O vacancy near the amorphous Al2O3/amorphous SiO2 interface, at a depth of 1.4 Å in amorphous SiO2 from interface 2, with 1 Al and 1 Si nearest neighbors / hybrid DFT (HSE06) (remark: one site in one model; shallow levels aren't counted) / q(EF = E_VBM), a-Al2O3: 2 e / stable defect charge for the Fermi level at the bottom of the conduction band of amorphous Al2O3: 0.00 e